crystal  symmetry  system  theory  remark  result  measured
trigonal Na2PdC2  P-3m1  +2% isotropic strain within the (0001) plane  PET-OMat-S (machine-learned potential)  -  volume 19.2 Å³/atom  -
hexagonal MgBi  P-6m2  (0001) in-plane biaxial strain of +2%, no out-of-plane cell relaxation  DFT-PBEsol  -  mean NN distance 3.162 Å; minimum distance from Bi to its nearest neighbors 3.162 Å; maximum first-shell bond length around bismuth 3.162 Å  -
cubic PbF2  Fm-3m  -  DFT-PBE  -  crystallographic density D_x 7.567 g/cm3; mean NN distance 2.595 Å; lattice parameter a 5.993 Å; mean bond length between the Pb site and its 8 nearest neighbours 2.595 Å  density = 7.76 g/cm³ (fluorite, single crystal, 298 K, X-ray density), a = 5.93 Å (β, fluorite, 298 K)
monoclinic ordered Ge0.5Si2.5N4  Pm  -  GFN1-xTB (tight binding)  -  electron effective mass 0.88 m₀  -
Si2N2O  Cmc21  +3% biaxial strain in the (010) plane  GW (G0W0 from PBE)  -  calculated minimum vertical band gap 6.364 eV  -
ScGaO3  P63/mmc  -  rev-vdW-DF2  -  calculated energy band gap 2.90 eV  -
orthorhombic Pb2TiSnO6  Pmm2  -  mBJ  doubtful  hole conductivity effective mass (directional harmonic mean) 0.690 m₀  -
Ba2Ag2PBi  P-6m2  +0.75% biaxial strain in the (11-20) plane  DFT-PBEsol  -  volume 28.9 Å³/atom  -
Ga2NP  R3m  at 6 GPa  DFT-PBE  -  density of states N(E) averaged over approximately E_F ± 0.2 eV 0.073 states/eV per atom  -
trigonal ordered HgSe0.5Te0.5  P3m1  constrained to the Cd2SeTe lattice  PET-OMat-S (machine-learned potential)  -  isotropic shear modulus μ (Hill approximation) 12.64 GPa; aggregate Young's modulus Y (VRH) 34.39 GPa; C11 59.39 GPa; C12 35.84 GPa; C13 27.55 GPa; C33 68.39 GPa  -
monoclinic AuFeHf2F11  C2/m  -  PBE+U  -  ΔH_f -3.36 eV per atom  -
rhombohedral TiSiC2  R3m  -  DFT-PBEsol  -  volume 11.6 Å³/atom  -